First-principles data

Crystal; Case; Functional; Remark; Result
a-HfF4; ligand transfer F* + SnCl4 → Cl* + SnFCl3, which hands Cl to a top Hf atom (originally bonded to 6 F), lateral cell area of 1.39 nm²; transition-state theory on HSE06-D3(BJ)//r2SCAN+rVV10; "r2SCAN+rVV10 missed its lab check on barriers; a higher saddle may lie on the way; a lower path may exist; one site of one small amorphous model; the products lie above the transition state"; "log10 of the pseudo-first-order rate constant in s⁻¹ per free site, from the gas at 1 Torr and 150 °C 4.0; log10 of the pseudo-first-order rate constant in s⁻¹ per free site, from the gas at 1 Torr and 250 °C 3.2; log10 of the pseudo-first-order rate constant in s⁻¹ per free site, from the gas at 1 Torr and 350 °C 2.7; log10 of the rate constant (s⁻¹) from the adsorbed state at 150 °C 8.5; log10 of the rate constant (s⁻¹) from the adsorbed state at 250 °C 9.2; log10 of the rate constant (s⁻¹) from the adsorbed state at 350 °C 9.7"
H-covered Si0.5Ge0.5(100) surface (2×1, 1 H on each dimer atom); etch step (*Ge)2(*SiH)Ge• + IF5(g) → (*Ge)2(*SiH)GeF + IF4(g) (the dangling bond taking F from IF5), periodic slab with a lateral area of 1.22 nm²; transition-state theory on r2SCAN+rVV10; "this method missed its lab check on barriers; a barrierless path may exist; one random arrangement of the alloy; semilocal DFT tends to lower or remove radicals' barriers"; "common logarithm of the rate in s⁻¹ per empty site for crossing the barrier from the gas at 1 Torr and 25 °C 3.7; common logarithm of the rate in s⁻¹ per empty site for crossing the barrier from the gas at 1 Torr and 250 °C 3.1; common logarithm of the rate in s⁻¹ per empty site for crossing the barrier from the gas at 1 Torr and 600 °C 3.0; log10 of the rate constant in s⁻¹ for reaction from the adsorbed state at 25 °C 10.0; log10 of the rate constant in s⁻¹ for reaction from the adsorbed state at 250 °C 11.4; log10 of the rate constant in s⁻¹ for reaction from the adsorbed state at 600 °C 12.2"
ScF3(100) at its fivefold site; ligand transfer F* + SiCl3(CH3) → Cl* + SiFCl2(CH3), which hands Cl to a top Sc atom (originally bonded to 5 F), 1.62 nm² cell; transition-state theory on HSE06-D3(BJ)//r2SCAN+rVV10; "r2SCAN+rVV10 missed its lab check on barriers; the barrier may be largely the molecule's release from another site"; "log10 of the pseudo-first-order rate constant in s⁻¹ per free site, from the gas at 1 Torr and 250 °C 3.8; log10 of the pseudo-first-order rate constant in s⁻¹ per free site, from the gas at 1 Torr and 350 °C 3.2; log10 of the rate constant (s⁻¹) from the adsorbed state at 150 °C 7.6; log10 of the rate constant (s⁻¹) from the adsorbed state at 250 °C 8.4; log10 of the rate constant (s⁻¹) from the adsorbed state at 350 °C 9.0"
bare AlN(11-20); "reaction GaCl3(g) → GaCl2* + Cl* (dissociative adsorption; GaCl2 goes to the Al atom and Cl to the N atom) at two bonded surface atoms (bare Al and bare N), periodic cell with a 1.07 nm² cross section"; transition-state theory on HSE06-D3(BJ)//r2SCAN+rVV10; r2SCAN+rVV10 missed its lab check on barriers; "log_10 r for barrier crossing from the gas phase (r in s⁻¹ per unoccupied site, p = 1 Torr, T = 1350 °C) 3.1; log_10 r for barrier crossing from the gas phase (r in s⁻¹ per unoccupied site, p = 1 Torr, T = 1600 °C) 3.0; log10 of the rate constant (s⁻¹) for reaction from the adsorbed state at 1100 °C 2.1; log10 of the rate constant (s⁻¹) for reaction from the adsorbed state at 1350 °C 3.9; log10 of the rate constant (s⁻¹) for reaction from the adsorbed state at 1600 °C 5.2"
clean (010)-oriented β-Ga2O3 surface; etch step Cl2(g) → Cl (on 1 O) + Cl (on 2 Ga), with the surface's O-Ga formed (Cl2 breaking its Cl-Cl bond), periodic slab with a lateral area of 1.37 nm²; transition-state theory on HSE06-D3(BJ)//r2SCAN+rVV10; "not checked against measurements; the surface is metastable, as it has a lower form"; "common logarithm of the rate in s⁻¹ per empty site for crossing the barrier from the gas at 1 Torr and 600 °C 4.2; log10 of the rate constant in s⁻¹ for reaction from the adsorbed state at 25 °C 8.9; log10 of the rate constant in s⁻¹ for reaction from the adsorbed state at 250 °C 10.2; log10 of the rate constant in s⁻¹ for reaction from the adsorbed state at 600 °C 11.0"
H-terminated Si(110) (one H per surface Si atom); "etch step (*Si)(*SiH)Si(OH)2 + H2O(g) → (*SiH)Si(OH)3 + *SiH (H2O breaking the Si-Si back bond; once the site has reacted with 1 H2O), periodic slab with a lateral area of 1.25 nm²"; transition-state theory on rev-vdW-DF2//r2SCAN+rVV10; r2SCAN+rVV10 missed its lab check on barriers; "common logarithm of the rate in s⁻¹ per empty site for crossing the barrier from the gas at 1 Torr and 25 °C -8.8; common logarithm of the rate in s⁻¹ per empty site for crossing the barrier from the gas at 1 Torr and 250 °C -3.8; common logarithm of the rate in s⁻¹ per empty site for crossing the barrier from the gas at 1 Torr and 600 °C -1.0; log10 of the rate constant in s⁻¹ for reaction from the adsorbed state at 25 °C -5.6; log10 of the rate constant in s⁻¹ for reaction from the adsorbed state at 250 °C 2.4; log10 of the rate constant in s⁻¹ for reaction from the adsorbed state at 600 °C 6.6"
a-SiO2 with an areal fluorine density of 4.1×10¹⁴ cm⁻²; ligand transfer F* + SiHCl(CH3)2 → H* + SiFCl(CH3)2, which hands H to a top Si atom (originally bonded to 3 O and 1 F), lateral cell area of 1.45 nm²; transition-state theory on RPBE//r2SCAN+rVV10; "r2SCAN+rVV10 missed its lab check on barriers; one patch of a glass that a learned potential made; the surface is metastable, as it has a lower form"; "log10 of the pseudo-first-order rate constant in s⁻¹ per free site, from the gas at 1 Torr and 150 °C -23.7; log10 of the pseudo-first-order rate constant in s⁻¹ per free site, from the gas at 1 Torr and 250 °C -19.1; log10 of the pseudo-first-order rate constant in s⁻¹ per free site, from the gas at 1 Torr and 350 °C -15.9"
pristine GaSb(110); "etch step *SbH + HBr(g) → Br (on 1 Ga) + *SbH-H (HBr splitting its H-Br bond; once the site has reacted with 1 HBr), periodic slab with a lateral area of 1.58 nm²"; transition-state theory on rev-vdW-DF2//r2SCAN+rVV10; "not checked against measurements; a barrierless path may exist"; "common logarithm of the rate in s⁻¹ per empty site for crossing the barrier from the gas at 1 Torr and 250 °C 4.1; common logarithm of the rate in s⁻¹ per empty site for crossing the barrier from the gas at 1 Torr and 600 °C 3.7; log10 of the rate constant in s⁻¹ for reaction from the adsorbed state at 25 °C 3.4; log10 of the rate constant in s⁻¹ for reaction from the adsorbed state at 250 °C 7.5; log10 of the rate constant in s⁻¹ for reaction from the adsorbed state at 600 °C 9.8"
otherwise clean GaN(10-10) slab with a single In atom in the nearest like top site that has no bond to the site; "reaction NH3(g) + CH3* → NH2* + CH4(g) (exchange with a surface group; the molecule's H atom bonds to the surface group's C atom, and the rest of the molecule stays on the surface) at a surface Ga atom, H on an adjacent N, 1.32 nm² surface cell"; transition-state theory on RPBE//r2SCAN+rVV10; "not checked against measurements; a higher saddle may lie on the way; the barrier may be largely the molecule's release from another site; the saddle may be that of another motion; this method's largest rise lies between other states"; "lg(r/s⁻¹) per free surface site, gas → TS, 1 Torr, 700 °C 1.7; lg(r/s⁻¹) per free surface site, gas → TS, 1 Torr, 900 °C 2.0; lg(r/s⁻¹) per free surface site, gas → TS, 1 Torr, 1100 °C 2.2; log10 of the rate constant in s⁻¹ from the adsorbed state at 700 °C 8.6; log10 of the rate constant in s⁻¹ from the adsorbed state at 900 °C 9.7; log10 of the rate constant in s⁻¹ from the adsorbed state at 1100 °C 10.4"
β-phase Si3N4(0001) at coverages of 6.0 NH2 nm⁻² and 6.0 NH nm⁻²; reaction N-H* + AlHMe2 → N-AlMe2* + H2 (first ligand exchange), periodic cell with a 1.50 nm² cross section; transition-state theory on rev-vdW-DF2//r2SCAN+rVV10; r2SCAN+rVV10 missed its lab check on barriers; "log_10 r for barrier crossing from the gas phase (r in s⁻¹ per unoccupied site, p = 1 Torr, T = 300 °C) 2.8; log_10 r for barrier crossing from the gas phase (r in s⁻¹ per unoccupied site, p = 1 Torr, T = 400 °C) 2.3; log10 of the rate constant (s⁻¹) for reaction from the adsorbed state at 100 °C -0.8; log10 of the rate constant (s⁻¹) for reaction from the adsorbed state at 200 °C 2.1; log10 of the rate constant (s⁻¹) for reaction from the adsorbed state at 300 °C 4.0; log10 of the rate constant (s⁻¹) for reaction from the adsorbed state at 400 °C 5.3"
hydrogen-passivated (2×1) reconstruction of the germanium (001) surface, outside the reaction site; reaction GeH3Cl(g) → GeH3* + Cl* (dissociative adsorption) at the two atoms of one dimer (bare Ge and bare Ge), 2.56 nm² slab cell; transition-state theory on rev-vdW-DF2//r2SCAN+rVV10; r2SCAN+rVV10 missed its lab check on barriers; "lg(r/s⁻¹) per free surface site, gas → TS, 1 Torr, 300 °C 1.7; lg(r/s⁻¹) per free surface site, gas → TS, 1 Torr, 400 °C 1.7; lg(r/s⁻¹) per free surface site, gas → TS, 1 Torr, 500 °C 1.8; log10 of the rate constant in s⁻¹ from the adsorbed state at 300 °C 8.1; log10 of the rate constant in s⁻¹ from the adsorbed state at 400 °C 8.8; log10 of the rate constant in s⁻¹ from the adsorbed state at 500 °C 9.2"
clean InAs(001)-β2(2×4); reaction In(CH3)3(g) → In(CH3)2* + CH3* (dissociative adsorption) at the two atoms of one dimer (bare As and bare As), the dimer is a top one, 2.96 nm² cell; transition-state theory on r2SCAN+rVV10; "this method missed its lab check on barriers; a barrierless path may exist"; "lg(r/s⁻¹) per free surface site, gas → TS, 1 Torr, 400 °C -2.2; lg(r/s⁻¹) per free surface site, gas → TS, 1 Torr, 550 °C -1.7; lg(r/s⁻¹) per free surface site, gas → TS, 1 Torr, 700 °C -1.2; log10 of the rate constant in s⁻¹ from the adsorbed state at 400 °C 4.4; log10 of the rate constant in s⁻¹ from the adsorbed state at 550 °C 5.9; log10 of the rate constant in s⁻¹ from the adsorbed state at 700 °C 6.9"
CaF2(111); ligand transfer F* + TiCl4 → Cl* + TiFCl3, which hands Cl to a top Ca atom (originally bonded to 7 F), 1.52 nm² cell; transition-state theory on ωB97M-V//r2SCAN+rVV10; "r2SCAN+rVV10 missed its lab check on barriers; a higher saddle may lie on the way; the products lie above the transition state"; "log10 of the pseudo-first-order rate constant in s⁻¹ per free site, from the gas at 1 Torr and 250 °C 3.3; log10 of the pseudo-first-order rate constant in s⁻¹ per free site, from the gas at 1 Torr and 350 °C 2.7; log10 of the rate constant (s⁻¹) from the adsorbed state at 150 °C 4.1; log10 of the rate constant (s⁻¹) from the adsorbed state at 250 °C 5.5; log10 of the rate constant (s⁻¹) from the adsorbed state at 350 °C 6.5"
bare GaAs(110); etch step CHF3(g) → CHF2 (on 1 As) + F (on 1 Ga) (CHF3 breaking its C-F bond), 1.35 nm² cell; transition-state theory on HSE06-D3(BJ)//r2SCAN+rVV10; not checked against measurements; "common logarithm of the rate in s⁻¹ per empty site for crossing the barrier from the gas at 1 Torr and 25 °C -19.2; common logarithm of the rate in s⁻¹ per empty site for crossing the barrier from the gas at 1 Torr and 250 °C -10.2; common logarithm of the rate in s⁻¹ per empty site for crossing the barrier from the gas at 1 Torr and 600 °C -5.1; log10 of the rate constant in s⁻¹ for reaction from the adsorbed state at 25 °C -13.0; log10 of the rate constant in s⁻¹ for reaction from the adsorbed state at 250 °C -2.5; log10 of the rate constant in s⁻¹ for reaction from the adsorbed state at 600 °C 3.1"
(001) surface of monoclinic HfO2, hydroxylated with 7.6 bridging OH per nm²; "reaction O-AlMe2* + H2O → O-AlMe(OH)* + CH4 (co-reactant's ligand exchange; following O-H* + AlMe3 → O-AlMe2* + CH4; the grafted Al is bonded to two O and one OH of the surface), periodic cell with a 1.06 nm² cross section"; transition-state theory on rev-vdW-DF2//r2SCAN+rVV10; "r2SCAN+rVV10 missed its lab check on barriers; the barrier may be largely the molecule's release from another site"; "log_10 r for barrier crossing from the gas phase (r in s⁻¹ per unoccupied site, p = 1 Torr, T = 200 °C) 0.8; log_10 r for barrier crossing from the gas phase (r in s⁻¹ per unoccupied site, p = 1 Torr, T = 300 °C) 0.9; log_10 r for barrier crossing from the gas phase (r in s⁻¹ per unoccupied site, p = 1 Torr, T = 400 °C) 1.0; log10 of the rate constant (s⁻¹) for reaction from the adsorbed state at 100 °C 0.1; log10 of the rate constant (s⁻¹) for reaction from the adsorbed state at 200 °C 2.8; log10 of the rate constant (s⁻¹) for reaction from the adsorbed state at 300 °C 4.6"
(01-12)-oriented InF3 surface; "ligand transfer F* + SiCl4 → Cl* + SiFCl3, which hands Cl to a top In atom (originally bonded to 6 F; already with 1 Cl in place of as many F), lateral cell area of 1.17 nm²"; transition-state theory on ωB97M-V//r2SCAN+rVV10; "r2SCAN+rVV10 missed its lab check on barriers; a lower path may exist"; "log10 of the pseudo-first-order rate constant in s⁻¹ per free site, from the gas at 1 Torr and 150 °C -2.0; log10 of the pseudo-first-order rate constant in s⁻¹ per free site, from the gas at 1 Torr and 250 °C -1.4; log10 of the pseudo-first-order rate constant in s⁻¹ per free site, from the gas at 1 Torr and 350 °C -0.9; log10 of the rate constant (s⁻¹) from the adsorbed state at 150 °C 3.9; log10 of the rate constant (s⁻¹) from the adsorbed state at 250 °C 5.5; log10 of the rate constant (s⁻¹) from the adsorbed state at 350 °C 6.5"
LaF3(0001); ligand transfer F* + GeCl4 → Cl* + GeFCl3, which hands Cl to a top La atom (originally bonded to 9 F), 1.33 nm² cell; transition-state theory on HSE06-D3(BJ)//r2SCAN+rVV10; "r2SCAN+rVV10 missed its lab check on barriers; other bonds change too; the saddle may be that of another motion"; "log10 of the pseudo-first-order rate constant in s⁻¹ per free site, from the gas at 1 Torr and 150 °C 2.6; log10 of the pseudo-first-order rate constant in s⁻¹ per free site, from the gas at 1 Torr and 250 °C 2.3; log10 of the pseudo-first-order rate constant in s⁻¹ per free site, from the gas at 1 Torr and 350 °C 2.1; log10 of the rate constant (s⁻¹) from the adsorbed state at 150 °C 6.0; log10 of the rate constant (s⁻¹) from the adsorbed state at 250 °C 7.3; log10 of the rate constant (s⁻¹) from the adsorbed state at 350 °C 8.1"
clean InSb (110); "reaction PH3(g) → PH2* + H* (dissociative adsorption; PH2 goes to the In atom and H to the Sb atom) at two bonded surface atoms (bare In and bare Sb), 1.80 nm² slab cell"; transition-state theory on RPBE//r2SCAN+rVV10; r2SCAN+rVV10 missed its lab check on barriers; "lg(r/s⁻¹) per free surface site, gas → TS, 1 Torr, 300 °C -9.1; lg(r/s⁻¹) per free surface site, gas → TS, 1 Torr, 400 °C -7.4; lg(r/s⁻¹) per free surface site, gas → TS, 1 Torr, 500 °C -6.0"
adsorbate-free Cu(110); etch step CH3F(g) → CH3 (on 2 Cu) + F (on 2 Cu) (CH3F breaking its C-F bond), lateral cell area of 1.08 nm²; transition-state theory on RPBE//r2SCAN+rVV10; "not checked against measurements; its electronic state is in doubt"; "log10 of the pseudo-first-order rate constant in s⁻¹ per free site, from the gas at 1 Torr and 25 °C -21.0; log10 of the pseudo-first-order rate constant in s⁻¹ per free site, from the gas at 1 Torr and 250 °C -10.3; log10 of the pseudo-first-order rate constant in s⁻¹ per free site, from the gas at 1 Torr and 600 °C -4.4"
clean (111) surface of Al; reaction H2O → OH* + H* (dissociative adsorption), 1.10 nm² slab cell; transition-state theory on r2SCAN+rVV10; this method missed its lab check on barriers; "lg(r/s⁻¹) per free surface site, gas → TS, 1 Torr, 100 °C 0.6; lg(r/s⁻¹) per free surface site, gas → TS, 1 Torr, 200 °C 1.0; lg(r/s⁻¹) per free surface site, gas → TS, 1 Torr, 300 °C 1.3; lg(r/s⁻¹) per free surface site, gas → TS, 1 Torr, 400 °C 1.5; log10 of the rate constant in s⁻¹ from the adsorbed state at 100 °C 5.4; log10 of the rate constant in s⁻¹ from the adsorbed state at 200 °C 6.8"
bare C(100) (2×1) diamond surface with symmetric, unbuckled dimers; etch step CF4(g) → CF3 (on 1 C) + F (on 1 C) (CF4 breaking its C-F bond), periodic slab with a lateral area of 1.01 nm²; transition-state theory on rev-vdW-DF2//r2SCAN+rVV10; "not checked against measurements; its electronic state is in doubt; r2SCAN+rVV10's magnetism here may be an artefact"; "common logarithm of the rate in s⁻¹ per empty site for crossing the barrier from the gas at 1 Torr and 25 °C -26.6; common logarithm of the rate in s⁻¹ per empty site for crossing the barrier from the gas at 1 Torr and 250 °C -13.7; common logarithm of the rate in s⁻¹ per empty site for crossing the barrier from the gas at 1 Torr and 600 °C -6.6; log10 of the rate constant in s⁻¹ for reaction from the adsorbed state at 25 °C -18.7; log10 of the rate constant in s⁻¹ for reaction from the adsorbed state at 250 °C -5.1"
amorphous Si2N2O terminated with 1.7 NH2, 3.4 OH and 3.4 NH groups per nm²; "etch step (*O)Si(OH)3 + H2O(g) → *OH + Si(OH)4(g) (H2O breaking the last Si-O back bond; once the site has reacted with 2 H2O), at the silicon atom originally bound to oxygen at 1.62, 1.62, 1.63 and 1.63 Å, with the 1.62 Å bond being cleaved, 1.18 nm² slab model"; transition-state theory on RPBE//r2SCAN+rVV10; "r2SCAN+rVV10 missed its lab check on barriers; its edge-sharing tetrahedra may be unusually reactive; one patch of a glass that a learned potential made; one site of one small amorphous model; the surface is metastable, as it has a lower form"; "common logarithm of the rate in s⁻¹ per empty site for crossing the barrier from the gas at 1 Torr and 25 °C -24.4; common logarithm of the rate in s⁻¹ per empty site for crossing the barrier from the gas at 1 Torr and 250 °C -13.4; common logarithm of the rate in s⁻¹ per empty site for crossing the barrier from the gas at 1 Torr and 600 °C -7.4"
hydroxylated rutile-SnO2(110) carrying 4.7 terminal OH nm⁻² and 4.7 bridging OH nm⁻²; reaction OH* + H2S → SH* + H2O (surface group's replacement), 1.29 nm² slab cell; transition-state theory on rev-vdW-DF2//r2SCAN+rVV10; "not checked against measurements; sensitive to the slab's thickness"; "lg(r/s⁻¹) per free surface site, gas → TS, 1 Torr, 100 °C -8.9; lg(r/s⁻¹) per free surface site, gas → TS, 1 Torr, 200 °C -6.6; lg(r/s⁻¹) per free surface site, gas → TS, 1 Torr, 300 °C -5.1; lg(r/s⁻¹) per free surface site, gas → TS, 1 Torr, 400 °C -4.1; log10 of the rate constant in s⁻¹ from the adsorbed state at 100 °C -2.8; log10 of the rate constant in s⁻¹ from the adsorbed state at 200 °C 0.2"
hydroxylated wurtzite ZnO(0001), with 5.6 bridging OH per nm²; "reaction O-SnMe(NMe2)2* + H2O → O-SnMe(NMe2)(OH)* + HNMe2 (co-reactant's ligand exchange; following O-H* + SnMe(NMe2)3 → O-SnMe(NMe2)2* + HNMe2; the grafted Sn is bonded to one O and one OH of the surface), 1.08 nm² cell"; transition-state theory on rev-vdW-DF2//r2SCAN+rVV10; "r2SCAN+rVV10 missed its lab check on barriers; a barrierless path may exist; a higher saddle may lie on the way; the polar slab has an unscreened field; the reference surface relaxed to a lower form; the surface rearranged as it relaxed"; "lg(r/s⁻¹) per free surface site, gas → TS, 1 Torr, 400 °C 4.7; log₁₀ of the first-order rate constant for crossing the barrier from an intermediate, in s⁻¹, at 100 °C -3.8; log₁₀ of the first-order rate constant for crossing the barrier from an intermediate, in s⁻¹, at 200 °C -0.1; log₁₀ of the first-order rate constant for crossing the barrier from an intermediate, in s⁻¹, at 300 °C 2.3; log₁₀ of the first-order rate constant for crossing the barrier from an intermediate, in s⁻¹, at 400 °C 4.1"